Calculated properties

α-quartz SiO2, pair made of P substituting for Si and Mg substituting for Si, total spin moment of 1 μB in the 0 charge state and 0 μB in the -1 charge state by r2SCAN (remark: from an extrapolated curve; such barriers missed their lab check, and real ones can be far lower) => classical thermal barrier for hole capture from the 1D configuration-coordinate model, starting charge state -1 0.33 eV
atomic N adsorbed on fluorinated wurtzite ZnO(0001), with 5.6 bridging F per nm², adsorbate density 0.92 nm^-2 by ωB97M-V//r2SCAN+rVV10 (remark: not checked against measurements; the slab has an unscreened polarization field; a bond of the surface opens) => adsorption energy E_ads (negative = exothermic) -1.57 eV, energy of adsorption from half an isolated N2 molecule 3.44 eV
bare (111)-oriented Ir, band of the Ir-H stretch of IrH bonded to 9 Ir (2 modes per cell) at the reacting site after the step H2 → H* + H* (H2 dissociates at a bond to H), supercell cross-section 1.0 nm² by PBEsol (remark: not checked against measurements; the product may have lower forms) => IR intensity per cell with the field normal to the surface 0.0 km/mol
reconstructed fluorinated monoclinic HfO2(-111) surface bearing F, after adsorption of 4.6 HF/nm², 1.31 nm^2 surface supercell by r2SCAN+rVV10 (remark: a rebuilt layer, which a real surface needn't reach) => ⟨q_Bader⟩ before modification, lifted surface Hf bonded to 3 added F 2.77 e, mean net Bader charge after modification, lifted surface Hf atoms bonded to 3 added F atoms 2.86 e
Hf at a Σ = 5 (001) twist boundary in bcc Mo, Γ = 1/0.99 atoms/nm² by r2SCAN (remark: this method missed its lab check) => E_seg at the most favorable segregation site, relative to a substitutional site in bulk Mo (negative if bound) -0.47 eV
hydroxyl-terminated bixbyite In2O3(111) with 3.4 bridging OH groups per square nanometer, O atom (bonded to H and C, and to In of the surface; donating an H bond to O) of intact adsorbed HCOOH, 0.56 nm⁻² coverage by r2SCAN on r2SCAN+rVV10 geometries (remark: at best metastable, as a reacted form is lower) => Q_Bader of O (ground state) -1.21 e, Bader charge of O with the core hole (hole charge included) -0.76 e, number of electrons gained by the adsorbate on core-hole formation from Bader analysis, which overestimates the charge transfer 0.33
the reaction HCHO* → CH2* + O* on Rh(111) precovered with 1.3 hfac per nm², 1.57 nm² cell, hfac: hexafluoroacetylacetonate by harmonic transition-state theory on optB88-vdW//rev-vdW-DF2 (remark: the same calculation in rev-vdW-DF2 missed its lab check on clean surfaces' barriers; any barrier to entering the layer is left out) => log10 of the reactive sticking coefficient at 300 °C, neglecting site blocking by the layer -3.0
reaction Si2H6* → 2 SiH3* on Si-terminated IrSi(011) (axes b < a < c) precovered with 5.1 F per nm², cell cross-section 1.57 nm^2 by r2SCAN+rVV10//rev-vdW-DF2 (remark: the same calculation in rev-vdW-DF2 missed its lab check on clean surfaces' barriers; only an estimate, as no saddle converged; further bonds break past the saddle) => Ea of the reverse step, with the products adsorbed apart as the reference 3.58 eV
vacuum-separated Hf0.5Zr0.5O2 (011) slab containing 8 cation planes and constructed from the non-centrosymmetric orthorhombic structure (space group Pca2_1), polarization along c, alternating Hf and Zr planes, 3 O replaced by NH per 37 Å² cell on each surface by HSE06 on r2SCAN+rVV10 geometries (remark: not checked against measurements; it may have no barrier to the lower form; sensitive to the arrangement of H; only metastable) => E_vac at the face with positive polarisation charge referenced to E_vac at the face with negative polarisation charge -0.69 eV
one NO molecule on free-standing graphene with a six-atom hole (one ring) whose 6 rim atoms are replaced by N, in its physisorption well by r2SCAN+rVV10 => centre-of-mass height above the mid-plane of the sheet 0.77 Å, in-plane c.m. offset from the middle of the defect 0.01 Å, angle between the line from the molecule's N to its O and the normal that points away from the sheet 1 degrees, Bader net charge Q_mol on the molecule 0.34 e, shortest intermolecular N···N separation between guest and sheet 2.84 Å, N–O bond length of the molecule 1.124 Å
H-covered InP(001), 2×2 reconstructed, reaction SiH4(g) + H* → SiH3* + H2(g) (exchange with a surface group; the molecule's H atom bonds to the surface group's H atom, and the rest of the molecule stays on the surface) at a surface P atom, 1 H/dimer, cell area 1.39 nm² by RPBE//r2SCAN+rVV10 (remark: not checked against measurements) => forward reaction barrier from the adsorbed state 1.24 eV, apparent barrier referenced to separated reactants 1.43 eV, energetic span of the reaction path, desorption included (largest rise from any state to a later one) 1.43 eV
Nb (No. 229), 1/2⟨111⟩ screw dislocation with an He interstitial, slip vector 1/2⟨111⟩, line sense along ⟨111⟩, one defect per 8.5 Å of dislocation length by r2SCAN on PBEsol geometries (remark: this method missed its lab check in other metals; only the best place tried, as it's hardly bound or is repelled) => defect–dislocation binding energy, positive for attraction 0.00 eV
4H-SiC, pair made of Mg substituting for Si and Cl substituting for C, 4H polytype, charge +1, on the C site with 4 Si at 1.89 Å and the Si site with 4 C at 1.89 to 1.90 Å, atom: Cl with 3 Si at 2.24 to 2.31 Å and 1 Mg at 2.33 Å, part of the defect by HSE06 ΔSCF on r2SCAN geometries (remark: such values missed their lab check, which had only other elements) => ΔEB(Cl 2p) relative to Cl_C (q = +3) -0.91 eV
wurtzite ZnO alloyed with Be, 4 Be for Zn in 16 formula units, single SQS, zero stress, space group P1 by HSE06 on r2SCAN+rVV10 geometries (remark: not checked against measurements; the wurtzite cell's phonons weren't tested) => calculated band gap 3.40 eV
gaseous Zn(nPr), name: propylzinc by binary-encounter-Bethe (BEB) theory on G0W0 levels//ωB97X-D3(BJ) (remark: not checked against measurements) => position of the maximum in the electron ionisation cross-section 74 eV
NbAl3 (No. 139), D0_22, uniaxial-strain loading perpendicular to (001), no lateral relaxation by r2SCAN (remark: past the first instability in r2SCAN) => ΔV/V0 at 18% tensile strain 18.0 %, ΔV/V0 at 21% tensile strain 21.0 %, ΔV/V0 at 24% tensile strain 24.0 %, ΔV/V0 at 27% tensile strain 27.0 %, ΔV/V0 at 30% tensile strain 30.0 %
Ge-doped Zn2SnO4 (P4122) with 6.25% of the Sn sites substituted (7.7×10²⁰ cm⁻³), periodic dopants in the neutral charge state, lattice vectors of the r2SCAN-relaxed undoped host, spin-orbit effects omitted by LAK on r2SCAN geometries (remark: the same calculation in HSE06 missed its lab check) => calculated Δ(EC − EV) on doping for the host-like band edges -0.018 eV
reaction of aqueous HF with SiH(SiH3)2-H (a cluster model of silicon) that breaks the Si-H bond, no further explicit solvent waters, etchant at 1 M, direct pathway, no adduct by LC-ωPBE-D3(BJ)/SMD//B3LYP-D4 (remark: this method missed its lab check; the change with temperature is unreliable) => decadic logarithm of the Eyring–Polanyi rate per bond in s⁻¹ at 80 °C with etchant at 1 mol dm⁻³ -13.4
amorphous indium-zinc oxide (2:1 In:Zn), Zn atom (bonded to 5 O; 3.08 Å from the defect) at an O vacancy holding one H (charge -1; as H on metal; the missing O was bonded to 4 In; nearest metals In at 2.0 Å, In at 2.2 Å, In at 2.3 Å, In at 2.6 Å and Zn at 3.5 Å) by r2SCAN (remark: not checked against measurements; a learned potential made the glass; it may ionize in a larger cell; metals trap two of the electrons, and in HSE06 such forms are almost never as stable as charge +1; without the cell's charged background, about 0.2 eV higher per unit of positive charge; with the core hole its sign may differ) => initial-state zinc 1s core-electron binding energy minus its mean value in the film without defects 0.07 eV, initial-state ΔBE(Zn 1s) vs. the same atom without the defect 0.07 eV
rhombohedral LaAlO3 (No. 167), pair made of an O vacancy and Si substituting for Al, most stable geometry for each charge state by DD-r2SCAN (remark: rough, as the host's stress is far from linear; not checked against measurements) => lowest eigenvalue of the elastic dipole tensor in charge state +1, with the Fermi level at the VBM (positive for lattice expansion) -9.1 eV, intermediate principal value of the force dipole tensor (elastic dipole, positive for dilation of the crystal) in the +1 charge state, EF at the valence band top -5.3 eV, largest eigenvalue of the defect force-dipole tensor at charge +1, with the Fermi level at the valence band edge (positive when the defect expands the lattice) -5.0 eV
reaction Rh(CH2CHCH2)(CO)2* → Rh(CO)2* + CH2CHCH2* on Si-terminated MnP-type RhSi(011) (axes b < a < c) precovered with 7.6 I per nm², cell cross-section 1.58 nm^2 by r2SCAN+rVV10//rev-vdW-DF2 (remark: the same calculation in rev-vdW-DF2 missed its lab check on clean surfaces' barriers; the surface itself rearranges; the layer rearranges into a higher form than its reference, and a lower one may exist; only an estimate, as no saddle converged) => transition-state level on the energy profile, with the gas-phase reactant as zero 2.03 eV
dissociation of adsorbed Al(dmap)(CH3)2 into adsorbed Al(CH3)2 and adsorbed dmap on Al-terminated Ni2Al3(10-11), dmap: 1-dimethylamino-2-propoxide by r2SCAN+rVV10//rev-vdW-DF2 (remark: the same calculation in rev-vdW-DF2 missed its lab check; the barrier may be too low, as DFT didn't follow the whole path; DFT didn't follow the whole path) => Ea from the adsorbed reactant 0.46 eV, transition-state level on the energy profile, with the gas-phase reactant as zero -1.18 eV
reaction Ru(acac)3* → Ru(acac)2* + acac* on Al-terminated RuAl(100) precovered with 2.5 CH3 per nm², 1.61 nm² cell, acac: acetylacetonate by harmonic transition-state theory on RPBE//rev-vdW-DF2 (remark: any barrier to entering the layer is left out; DFT didn't follow the whole path; may be too fast, as any rise to the separated fragments isn't counted) => log10 of the reactive sticking coefficient at 300 °C, neglecting site blocking by the layer -6.0
bare rutile TiO2(110), N atom (in C6H18HfN3; bonded to 2 C and Hf, and to Ti of the surface; one of 2 alike) of reacted Hf(NMe2)4 (split into C6H18HfN3 (on O and Ti) and C2H6N (on Ti)), coverage 0.87 per nm² by PBEsol ΔSCF on r2SCAN+rVV10 geometries (remark: not checked against measurements; other products may be lower) => core-level shift (CLS) of N 1s referenced to the N atom with 2 C and one Hf as nearest neighbors in an isolated Hf(NMe2)4 molecule 0.88 eV
intermediate of the gas-phase protolysis ScCp3 + N2H4 → Sc(NH2NH)Cp2 + CpH, spin singlet, having only the reactant's H-N and the product's Sc-N among the reacting bonds by PW6B95-D3(BJ)//ωB97X-D3(BJ) (remark: not checked against measurements) => enthalpy relative to the separated reactants at 298 K -12.5 kJ mol⁻¹
Zr in place of one Ni atom 4.4 Å below the Ni-terminated δ-Ni2Si(100) surface, axes b < a < c by r2SCAN+rVV10 on rescaled rev-vdW-DF2 geometries (remark: the same calculation in rev-vdW-DF2 missed its lab check on pure metals; the clean slab may be magnetic) => E_f(Zr_Ni) vs. solid Zr and FM bulk Ni 0.82 eV
water-induced Mo–O bond scission in aqueous MoO2(OH)-OMoO2OH (a molecular model of MoO3), etchant at 1 mol/L, no additional explicit waters, hydrolysis path by LC-ωPBE-D3(BJ)/SMD//B3LYP-D4 (remark: this method missed its lab check; the change with temperature is unreliable; the metal has fewer neighbors than in many solids, so may react far more easily than its film; the metal may hold too few waters; ωB97M-V's barriers on metals are below measured ones; forms with a further bridge, which can be much lower, were left out) => log10 of the pseudo-first-order Eyring rate constant per bond in s⁻¹ at 80 °C in pure water 6.8, log10 of the pseudo-first-order Eyring rate constant per bond in s⁻¹ at 160 °C in pure water 7.1
θ-Al2O3 (No. 12), pair made of a H interstitial defect and an O vacancy, charge 0, spin 1/2, on the O site with 3 Al at a mean 1.79 Å, about Cs symmetry, nucleus: O with 3 Al at 1.76 to 1.86 Å, 1.76 Å from the atom with the most spin, mean of 2 alike by PBEsol on HSE06 geometries (remark: this charge is never the stable one) => ¹⁷O A_iso -48.3 MHz, ¹⁷O anisotropic hfi parameter (A∥ − a)/2 -5.17 MHz, ¹⁷O nuclear quadrupole coupling e²Qq/h 2.50 MHz, net spin within the atom's Voronoi cell 0.041 electrons
amorphous indium-gallium oxide (2:1 In:Ga), O atom (bonded to 3 In; 3.51 Å from the defect) at an O vacancy with one H 4.4 Å away (charge +1; as H on metal; the missing O was bonded to 1 In and 2 Ga; the metals nearest to the vacant site are Ga at 2.1 Å, Ga at 2.5 Å, In at 2.7 Å, In at 3.1 Å and Ga at 3.2 Å) by LAK on r2SCAN geometries (remark: such values missed their lab check; a learned potential made the glass) => C_Q (e²qQ/h) of ¹⁷O 5.62 MHz
Ni (No. 225), freestanding 2.2 nm thick membrane with (111) surface orientation, made, 11-layer slab by r2SCAN on rescaled PBEsol geometries => N(EF) 1.12 states/(eV atom)
non-crystalline In–Ga–Zn oxide with [In]:[Ga]:[Zn] = 2:3:1, O atom (bonded to 2 In and 1 Ga; 3.58 Å from the defect) at an O vacancy (charge +2; the missing O was bonded to 1 In, 1 Ga and 1 Zn; nearest metals Zn at 1.7 Å, Ga at 1.9 Å, In at 2.3 Å, Ga at 3.5 Å and Ga at 3.8 Å) by HSE06 on r2SCAN geometries (remark: such values missed their lab check; a learned potential made the glass) => C_Q (e²qQ/h) of ¹⁷O 6.70 MHz
(2×1) Si(001) with H termination everywhere else, gain peak (mostly the Ge-H stretch of GeH bonded to three Si) in the infrared difference spectrum (after less before, reacting groups only, field normal to the surface, 20 cm-1 line width) of the step H2O(g) → OH* + H* (at the two atoms of one dimer (bare Si and bare Ge)), supercell cross-section 2.4 nm² by r2SCAN+rVV10 (remark: the product may have lower forms) => band position (harmonic approximation) 2079 cm^-1